| crystal | space group | method | result |
|---|---|---|---|
| Np1 Sb1 | #123 | r2SCAN+rVV10 | per-atom electron population of the occupied Np(6d) states 2.4; per-atom electron population of the occupied Np(5f) states 4.1; occupied Np 5f band centre relative to E<sub>F</sub> -1.38 eV; per-atom electron population of the occupied Sb(5s) states 1.5; occupied Sb 5s band centre relative to E<sub>F</sub> -9.55 eV; per-atom electron population of the occupied Sb(5p) states 3.3 |
| Al1 B3 Ir4 | #47 | r2SCAN | per-atom electron population of the occupied Ir(5d) states 7.9; occupied Ir 5d band centre relative to E<sub>F</sub> -4.29 eV; per-atom electron population of the occupied Al(3p) states 2.1; occupied Al 3p band centre relative to E<sub>F</sub> -5.65 eV; per-atom electron population of the occupied B(2p) states 2.4; occupied B 2p band centre relative to E<sub>F</sub> -5.66 eV |
| Nb1 Si4 V1 | #3 | r2SCAN | per-atom electron population of the occupied Nb(4d) states 4.7; occupied Nb 4d band centre relative to E<sub>F</sub> -3.02 eV; per-atom electron population of the occupied V(3d) states 4.2; occupied V 3d band centre relative to E<sub>F</sub> -2.01 eV; per-atom electron population of the occupied Si(3p) states 2.7; occupied Si 3p band centre relative to E<sub>F</sub> -4.48 eV |
| Ag3 Al1 Ca3 | #12 | r2SCAN | per-atom electron population of the occupied Ag(4d) states 9.9; occupied Ag 4d band centre relative to E<sub>F</sub> -5.20 eV; per-atom electron population of the occupied Al(3p) states 2.9; occupied Al 3p band centre relative to E<sub>F</sub> -2.20 eV |
| C<sub>2</sub>H<sub>6</sub>KNO<sub>4</sub>S<sub>2</sub> | #14 | r2SCAN+rVV10 | per-atom electron population of the occupied K(3p) states 6.0; occupied K 3p band centre relative to the VBM -11.01 eV; per-atom electron population of the occupied C(2p) states 3.4; occupied C 2p band centre relative to the VBM -4.42 eV; per-atom electron population of the occupied O(2p) states 4.9; occupied O 2p band centre relative to the VBM -2.74 eV |
| Ag2 Cr1 Te4 | #74 | r2SCAN+rVV10 | per-atom electron population of the occupied Ag(4d) states 9.8; occupied Ag 4d band centre relative to E<sub>F</sub> -4.79 eV; per-atom electron population of the occupied Cr(3d) states 4.9; occupied Cr 3d band centre relative to E<sub>F</sub> -2.21 eV; per-atom electron population of the occupied Te(5s) states 1.8; occupied Te 5s band centre relative to E<sub>F</sub> -11.32 eV |
| Au1 P2 Rb5 | #194 | r2SCAN+rVV10 | per-atom electron population of the occupied Rb(4p) states 6.0; occupied Rb 4p band centre relative to the VBM -12.56 eV; per-atom electron population of the occupied Au(5d) states 9.7; occupied Au 5d band centre relative to the VBM -4.14 eV; per-atom electron population of the occupied P(3p) states 4.6; occupied P 3p band centre relative to the VBM -1.14 eV |
| F6 Na2 Pu1 Rb1 | #146 | r2SCAN+U | per-atom electron population of the occupied F(2p) states 5.7; occupied F 2p band centre relative to the VBM -4.81 eV |
| C15H17CuN5O | P21 | r2SCAN+rVV10 | per-atom electron population of the occupied N(2p) states 3.3; occupied N 2p band centre relative to the VBM -5.10 eV; per-atom electron population of the occupied H(1s) states 0.7; occupied H 1s band centre relative to the VBM -6.33 eV |
| Al1 Au4 Ca1 Zn2 | #166 | r2SCAN | per-atom electron population of the occupied Au(5d) states 9.7; occupied Au 5d band centre relative to E<sub>F</sub> -5.13 eV; per-atom electron population of the occupied Zn(3d) states 10; occupied Zn 3d band centre relative to E<sub>F</sub> -7.67 eV; per-atom electron population of the occupied Al(3p) states 2.7; occupied Al 3p band centre relative to E<sub>F</sub> -4.65 eV |
| Bi6 Nb3 O18 Sc1 | #1 | r2SCAN | per-atom electron population of the occupied Bi(6s) states 1.8; occupied Bi 6s band centre relative to the VBM -7.89 eV; per-atom electron population of the occupied Bi(6p) states 1.3; occupied Bi 6p band centre relative to the VBM -3.37 eV; per-atom electron population of the occupied Sc(3d) states 1.2; occupied Sc 3d band centre relative to the VBM -2.64 eV |
| Cs2 Ir1 Na2 O4 | #12 | r2SCAN | per-atom electron population of the occupied Cs(5p) states 5.9; occupied Cs 5p band centre relative to the VBM -9.01 eV; per-atom electron population of the occupied Ir(5d) states 6.6; occupied Ir 5d band centre relative to the VBM -3.83 eV; per-atom electron population of the occupied O(2p) states 5.1; occupied O 2p band centre relative to the VBM -3.04 eV |
| Ge3 Ir4 Y2 Zn1 | #115 | r2SCAN | per-atom electron population of the occupied Y(4d) states 2.0; occupied Y 4d band centre relative to E<sub>F</sub> -2.96 eV; per-atom electron population of the occupied Ir(5d) states 8.2; occupied Ir 5d band centre relative to E<sub>F</sub> -3.05 eV; per-atom electron population of the occupied Zn(3d) states 9.9; occupied Zn 3d band centre relative to E<sub>F</sub> -7.50 eV |
| Ca3MgSi2O8 | P21/c | r2SCAN | per-atom electron population of the occupied Si(3p) states 0.9; occupied Si 3p band centre relative to the VBM -3.59 eV; per-atom electron population of the occupied O(2p) states 5.3; occupied O 2p band centre relative to the VBM -2.04 eV |
| As3 Co2 Mn3 Ru1 | #38 | r2SCAN | per-atom electron population of the occupied As(4s) states 1.6; occupied As 4s band centre relative to E<sub>F</sub> -12.84 eV; per-atom electron population of the occupied As(4p) states 3.9; occupied As 4p band centre relative to E<sub>F</sub> -5.23 eV |
| Ac1 O1 Tl2 | #129 | r2SCAN+rVV10 | per-atom electron population of the occupied Ac(6d) states 1.3; occupied Ac 6d band centre relative to E<sub>F</sub> -4.29 eV; per-atom electron population of the occupied Ac(5f) states 0.4; occupied Ac 5f band centre relative to E<sub>F</sub> -3.94 eV; per-atom electron population of the occupied Tl(6s) states 1.4; occupied Tl 6s band centre relative to E<sub>F</sub> -6.06 eV |
| C<sub>6</sub>H<sub>9</sub>BrINO | #14 | r2SCAN+rVV10 | per-atom electron population of the occupied N(2p) states 3.9; occupied N 2p band centre relative to the VBM -8.04 eV; per-atom electron population of the occupied I(5p) states 4.9; occupied I 5p band centre relative to the VBM -1.59 eV; per-atom electron population of the occupied Br(4p) states 5.6; occupied Br 4p band centre relative to the VBM -1.09 eV |
| La3Ga4Ge4 | P2/m | r2SCAN | per-atom electron population of the occupied Ga(4p) states 2.0; occupied Ga 4p band centre relative to E<sub>F</sub> -3.43 eV; per-atom electron population of the occupied Ge(4s) states 1.3; occupied Ge 4s band centre relative to E<sub>F</sub> -8.88 eV; per-atom electron population of the occupied Ge(4p) states 2.8; occupied Ge 4p band centre relative to E<sub>F</sub> -2.94 eV |
| Pd2 Sc1 Si2 | #129 | r2SCAN | per-atom electron population of the occupied Sc(3d) states 1.8; occupied Sc 3d band centre relative to E<sub>F</sub> -1.97 eV; per-atom electron population of the occupied Pd(4d) states 9.2; occupied Pd 4d band centre relative to E<sub>F</sub> -4.44 eV; per-atom electron population of the occupied Si(3p) states 3.0; occupied Si 3p band centre relative to E<sub>F</sub> -3.88 eV |
| Cd1 Cl6 Cs2 Ge1 | #225 | r2SCAN+rVV10 | per-atom electron population of the occupied Ge(4p) states 1.5; per-atom electron population of the occupied Cl(3p) states 5.6; occupied Cl 3p band centre relative to the VBM -2.58 eV |
| Ba2 Cu1 O8 P2 | #12 | r2SCAN | per-atom electron population of the occupied Ba(5p) states 5.9; occupied Ba 5p band centre relative to the VBM -10.52 eV; per-atom electron population of the occupied Cu(3d) states 9.2; occupied Cu 3d band centre relative to the VBM -1.96 eV; per-atom electron population of the occupied P(3p) states 1.1; occupied P 3p band centre relative to the VBM -5.12 eV |
| Ba1 Ga2 In1 Mg1 | #119 | r2SCAN | per-atom electron population of the occupied Ga(4s) states 1.3; occupied Ga 4s band centre relative to E<sub>F</sub> -6.29 eV; per-atom electron population of the occupied Ga(4p) states 2.8; occupied Ga 4p band centre relative to E<sub>F</sub> -2.21 eV |
| Bi1 Pd3 | #139 | r2SCAN | per-atom electron population of the occupied Pd(4d) states 9.4; occupied Pd 4d band centre relative to E<sub>F</sub> -2.68 eV; per-atom electron population of the occupied Bi(6s) states 1.7; occupied Bi 6s band centre relative to E<sub>F</sub> -11.23 eV; per-atom electron population of the occupied Bi(6p) states 3.0; occupied Bi 6p band centre relative to E<sub>F</sub> -4.34 eV |
| Cl6 Ge1 Mg1 Sn1 | #102 | r2SCAN+rVV10 | per-atom electron population of the occupied Sn(5s) states 2.0; occupied Sn 5s band centre relative to the VBM -4.65 eV; per-atom electron population of the occupied Sn(5p) states 1.3; per-atom electron population of the occupied Ge(4s) states 2.0; occupied Ge 4s band centre relative to the VBM -6.16 eV; per-atom electron population of the occupied Ge(4p) states 1.4 |